DFT results

At the r2SCAN level, YSc3Cu2 (Pmc21) shows a closest Sc–Cu contact distance of 2.60 Å and a closest Y–Cu contact distance of 2.90 Å.
According to r2SCAN, Sc11Zn4Al9 intermetallic (Cmmm) has a closest Sc–Zn contact distance of 2.71 Å, a closest Zn–Al contact distance of 2.74 Å and a closest Sc–Al contact distance of 2.94 Å.
According to r²SCAN+U, yttrium silver nickel fluoride (YAgNiF6) (P-31c) has a closest Ni–F contact distance of 2.01 Å, a closest Y–F contact distance of 2.19 Å and a closest Ag–F contact distance of 2.47 Å.
According to r2SCAN, actinium aluminum osmium oxide (AcAlOsO6) (P312) has a closest Al–O contact distance of 1.90 Å, a closest Os–O contact distance of 1.92 Å and a closest Ac–O contact distance of 2.53 Å.
According to r²SCAN+rVV10, BaLaAuS3 (Pnma) has a closest Au–S contact distance of 2.41 Å, a closest La–S contact distance of 2.92 Å and a closest Ba–S contact distance of 3.17 Å.
At the r2SCAN level, Hg2OCl (C2/c) shows a closest Hg–O contact distance of 2.03 Å and a closest Hg–Cl contact distance of 2.60 Å.
At the r2SCAN level, Mn5Pd4Pt intermetallic (Pmmm) shows a closest Mn–Pt contact distance of 2.70 Å and a closest Mn–Pd contact distance of 2.71 Å.
According to r2SCAN, Hf4GeSe5 (C2/m) has a closest Hf–Ge contact distance of 2.64 Å and a closest Hf–Se contact distance of 2.64 Å.
According to r²SCAN+U, AcCrUO6 (P-31c) has a closest Cr–O contact distance of 2.00 Å, a closest U–O contact distance of 2.08 Å and a closest Ac–O contact distance of 2.54 Å.
According to r²SCAN+rVV10, calcium silver mercury bromide (CaAgHgBr5) (C2/c) has a closest Hg–Br contact distance of 2.55 Å, a closest Ag–Br contact distance of 2.57 Å and a closest Ca–Br contact distance of 2.84 Å.
At the r²SCAN+rVV10 level, ReCl2F6 (Pc) shows a closest Re–F contact distance of 1.83 Å and a shortest Cl–Cl bond length of 2.00 Å.
At the r²SCAN+rVV10 level, SnCdNaKS4 (I-4) shows a closest Sn–S contact distance of 2.39 Å, a closest Cd–S contact distance of 2.55 Å, a closest Na–S contact distance of 2.76 Å and a closest K–S contact distance of 3.20 Å.
According to r²SCAN+rVV10, C12H8Cl2N2O2Os (Pc) has a closest H–C contact distance of 1.08 Å, a closest C–O contact distance of 1.15 Å, a closest N–C contact distance of 1.34 Å, a closest Os–C contact distance of 1.86 Å and a closest Os–Cl contact distance of 2.41 Å.
At the r²SCAN+rVV10 level, C14H18HgI2N2 (P-1) shows a closest H–C contact distance of 1.09 Å, a closest N–C contact distance of 1.33 Å, a shortest C–C bond length of 1.39 Å, a closest N–Hg contact distance of 2.40 Å and a closest Hg–I contact distance of 2.67 Å.
According to r2SCAN, CoAuAl2 intermetallic (P4/mmm) has a closest Co–Al contact distance of 2.51 Å and a closest Au–Al contact distance of 2.72 Å.
According to r2SCAN, gold scandium tin sulfide (AuScSnS3) (Cmcm) has a closest Au–S contact distance of 2.34 Å, a closest Sc–S contact distance of 2.60 Å and a closest Sn–S contact distance of 2.67 Å.